First-principles data

PBE run on Ni2ZrSi (P63/mmc) finished: crystal density = 7.01 g/cc, E_compound − E_competing phases = 54 meV/atom, cohesive energy per atom = 5.81 eV atom⁻¹, D(E_F) = 0.84 per eV per atom